compound  symmetry  case  functional  remark  result
CaAuAs  No. 186  neutral calcium vacancy, 24-atom cell  DFT-LDA  -  calculated energy of the lowest unoccupied state relative to the highest occupied state 0.000 eV
Ca₂GeS₄  No. 70  (001) face, 11.3 Å film  r²SCAN  -  E_surf 0.44 J m⁻²
YIrZn  Cmcm  Pd substituting for Ir, 1 in 12  r²SCAN  -  substitutional energy -0.25 eV
Ba₂Sr₃Pd  No. 71  (100) face, 11.0 Å film  HSEsol  -  DOS near EF (about ±0.2 eV) 0.880 states/eV per atom
AuAgIn4  P4/mmm  -  r2SCAN+SOC  -  calculated VBM–CBM gap 0.00 eV
RbScHgBr6  P312  -  r²SCAN  doubtful  orientationally averaged effective hole mass (harmonic average) 3.345 m_0
Ti₃IrO  No. 140  antimony substitutional on iridium, 1 in 8  r²SCAN  -  substitutional energy 1.46 eV
LaRh2Cu4  I4/mmm  -  r²SCAN  -  lattice parameter a 6.389 Å; unit-cell parameter c 5.194 Å
Sn₅Ge₈Si  No. 8  neutral germanium vacancy (site 6 of 8), 42-atom cell  r²SCAN  -  DOS near EF (about ±0.4 eV) 0.168 states/eV per atom
indium digermanate (In₂Ge₂O₇)  No. 227  rhenium substitutional on germanium, 1 in 8  HSE  -  calculated energy of the lowest unoccupied state relative to the highest occupied state 1.194 eV; total magnetization of the cell 3 μB
SrRu2GeP  I4mm  neutral O interstitial, 25-atom cell, from the pure elements  TM  doubtful: it includes the strain energy of another functional's geometry  ΔEf -2.83 eV
Ta₆Nb  No. 148  neutral niobium-on-tantalum antisite, 35-atom cell  GGA-PBEsol  -  DOS near EF (about ±0.4 eV) 1.348 states/eV per atom